First-principles data

| Compound | Symmetry | Case | Functional | Minimum Sb–P interatomic distance in charge state -1 [angstrom] | Δr(Sb) from the lattice site, q = -1 [angstrom] |
|---|---|---|---|---|---|
| indium aluminum phosphide (InAl3P4) | P-43m | Sb_Al defect, an ordered alloy | r2SCAN | 2.58 | 0.74 |